formula, space group, system, theory, remark, binding energy (positive if they attract) (Sr_Hf(0) + Ti_Hf(0) → Sr_Hf–Ti_Hf(0)) [eV]
monoclinic hafnium oxide, P2_1/c, pair made of a Sr dopant on a Hf site and a Ti dopant on a Hf site, HSE06, the host may rearrange around Sr_Hf–Ti_Hf(0); the host may rearrange around Sr_Hf(0), 0.85